Simulation summary

Compound	Symmetry	Case	Functional	Remark	Result
Ga8BiSe7	P-3m1	middle pair	r2SCAN+D3(BJ)	-	d$_{min}$(Bi–Bi) 5.036 Å
MnP-type NiSi(001) surface	Pnma	11.0 Å film	PBEsol	-	specific surface energy 2.13 J/m2
tetragonal SrIr$_{2}$SnSb(100) surface	P4/nmm	8.8 Å film	vdW-DF-cx	-	D(E) averaged from about 0.2 eV below to about 0.2 eV above E$_{F}$ 0.552 states/eV per atom
tetragonal ordered YOBr$_{0.5}$I$_{0.5}$	P4mm	Te substitutional on Br (TeBr), 1 in 4	r2SCAN+D3(BJ)	-	energy of substitution 2.98 eV
orthorhombic Ti$_{3}$Ir$_{2}$CuGaAl$_{2}$	Amm2	-	HSE12s	-	calculated electronic band gap 0.00 eV
PtBr2I2	P-1	neutral I vacancy (site 1 of 2), 30-atom cell	DD-RSH-CAM	doubtful	calculated largest gap near E$_{F}$ 0.818 eV; calculated energy separation between the highest filled and lowest empty states 0.818 eV
triclinic AgHg$_{2}$I$_{5}$	P1	neutral Ag vacancy (VAg), 32-atom cell, from the pure elements	optB88-vdW	doubtful: it includes the strain energy of another functional's geometry	defect formation enthalpy ΔH$_{f}$ 0.90 eV
LaSc2Ga4	Immm	(100) surface, 8.1 Å film	r2SCAN	-	D(E) averaged from about 0.2 eV below to about 0.2 eV above E$_{F}$ 0.849 states/eV per atom
tetragonal NiZnAs	P4/nmm	neutral Ni self-interstitial (Ni$_{\mathrm{i}}$), 24-atom cell, from the pure elements	PBEsol	-	defect formation enthalpy ΔH$_{f}$ 0.33 eV
YbNi2Si2	I4/mmm	-	MS1	-	D(E) averaged from about 0.2 eV below to about 0.2 eV above E$_{F}$ 0.588 states/eV per atom
rhombohedral Rb$_{3}$K$_{2}$CuSb$_{2}$	R$\bar{3}$m	-	r2SCAN	-	length of lattice vector a 6.075 Å; c lattice constant 28.35 Å
Hf7C3	R-3m	Sc substituting for Hf (site 2 of 4), 1 in 28	r2SCAN	doubtful	energy of substitution 0.76 eV
tetragonal Au$_{4}$Cu(001) surface	I4/mmm	9.7 Å film	HSE06	-	D(E) averaged from about 0.2 eV below to about 0.2 eV above E$_{F}$ 0.232 states/eV per atom
Li2CuTaTe4	P-42m, no. 111	-	HSE06	doubtful	electron effective mass 0.87 mₑ
LaPt6Ga4	P-6m2	Hg substituting for Ga (9-fold site), 1 in 12	r2SCAN	-	D(E) averaged from about 0.4 eV below to about 0.4 eV above E$_{F}$ 0.391 states/eV per atom
tetragonal ordered NaGa$_{0.5}$Al$_{0.5}$O$_{2}$	I$\bar{4}$	-	PBEsol	-	D$_{calc}$ 3.404 g/cm^3; average distance from each atom to its closest neighbor 1.925 Å; length of lattice vector a 5.105 Å; c lattice constant 7.737 Å; mean interatomic distance between sodium and its 4 nearest neighbouring atoms 2.338 Å